At the r²SCAN on r²SCAN+rVV10 geometries level, an unsupported 6-cation-layer ZrO2 (-111) slab cleaved from the monoclinic P21/c phase (2 × H2O on each surface, 2 Y replacing Zr with 1 O vacancy per 44 Å², dopants in cation layer 1) (remark: not checked against measurements) shows a dopant solution energy (bixbyite Y2O3 consumed, monoclinic ZrO2 formed) of -0.158 eV per Y.